Simulation summary

wurtzite lithium bromide, (10-10) face, film thickness 3.6 Å; PBEsol; surface energy 0.15 J/m²
calcium subnitride in R-3m, #166, (11-20) face, film thickness 8.9 Å; WC (remark: doubtful: it includes the strain energy of another functional's geometry); surface energy 0.89 J/m²